DFT results

compound & space group & theory & result \\
\hline
La2GaGe2 & C2/m & phonons alone in r²SCAN, at 300 K & electronic mean free path ℓ at room temperature from r²SCAN, with any spin–orbit coupling correction included 7.6 nm; intrinsic (phonon-limited) resistivity ρ$_{e}$-ph at room temperature (r²SCAN plus SOC correction, if any) 84.65 μΩ-cm \\
PdZn5 & P-62m & phonons alone in r²SCAN, at 300 K & electronic mean free path ℓ at room temperature from r²SCAN, with any spin–orbit coupling correction included 14.1 nm; intrinsic (phonon-limited) resistivity ρ$_{e}$-ph at room temperature (r²SCAN plus SOC correction, if any) 6.60 μΩ-cm \\
Hf1 N1 Ti1 & No. 65 & the Boltzmann equation for a metal (on r²SCAN's electron-phonon coupling, with PBEsol's spin-orbit correction) & electronic mean free path ℓ at room temperature from r²SCAN, with any spin–orbit coupling correction included 5.1 nm; ρ$_{ph}$(300 K) 31.92 μΩ-cm; r2SCAN resistivity of a square wire of width 8 nm at room temperature, including any spin-orbit correction 23.0 μΩ-cm; τ$_{Drude}$ (300 K, r2SCAN, SOC-corrected where applicable) 11.1 fs; r2SCAN electrical resistivity anisotropy ratio (max/min, including any SOC correction) 3.15; phonon-limited resistivity at room temperature along the most conductive direction (r2SCAN, with any spin-orbit correction) 17.45 μΩ-cm \\
AsTeSe4 & C2/m & the Boltzmann equation for a metal (on r²SCAN's electron-phonon coupling, with PBEsol's spin-orbit correction) & electronic mean free path ℓ at room temperature from r²SCAN, with any spin–orbit coupling correction included 3.5 nm; intrinsic (phonon-limited) resistivity ρ$_{e}$-ph at room temperature (r²SCAN plus SOC correction, if any) 81.92 μΩ-cm; r2SCAN resistivity of a square wire of width 8 nm at room temperature, including any spin-orbit correction 88.3 μΩ-cm; τ$_{Drude}$ (300 K, r2SCAN, SOC-corrected where applicable) 6.8 fs; ρ$_{max}$/ρ$_{min}$ over crystal directions 2.10; electrical resistivity due to phonon scattering at room temperature along the least resistive direction 65.89 μΩ-cm \\
Al9 Sc2 Y1 & No. 164 & phonons alone in r²SCAN, at 300 K & electronic mean free path ℓ at room temperature from r²SCAN, with any spin–orbit coupling correction included 20.4 nm; ρ$_{ph}$(300 K) 7.40 μΩ-cm \\
Ge2 Ir2 La4 Sn3 & No. 12 & the Boltzmann equation for a metal (on r²SCAN's electron-phonon coupling, with PBEsol's spin-orbit correction) & electronic mean free path ℓ at room temperature from r²SCAN, with any spin–orbit coupling correction included 1.5 nm; intrinsic (phonon-limited) resistivity ρ$_{e}$-ph at room temperature (r²SCAN plus SOC correction, if any) 214.25 μΩ-cm; r2SCAN resistivity of a square wire of width 8 nm at room temperature, including any spin-orbit correction 139.4 μΩ-cm; τ$_{Drude}$ (300 K, r2SCAN, SOC-corrected where applicable) 3.8 fs; ρ$_{max}$/ρ$_{min}$ over crystal directions 5.93; electrical resistivity due to phonon scattering at room temperature along the least resistive direction 125.34 μΩ-cm \\
ZrTa2C2 & Immm & the Boltzmann equation for a metal (on r²SCAN's electron-phonon coupling, with PBEsol's spin-orbit correction) & electronic mean free path ℓ at room temperature from r²SCAN, with any spin–orbit coupling correction included 8.8 nm; ρ$_{ph}$(300 K) 19.90 μΩ-cm; r2SCAN resistivity of a square wire of width 8 nm at room temperature, including any spin-orbit correction 21.8 μΩ-cm; τ$_{Drude}$ (300 K, r2SCAN, SOC-corrected where applicable) 14.4 fs; r2SCAN electrical resistivity anisotropy ratio (max/min, including any SOC correction) 3.49; phonon-limited resistivity at room temperature along the most conductive direction (r2SCAN, with any spin-orbit correction) 12.88 μΩ-cm \\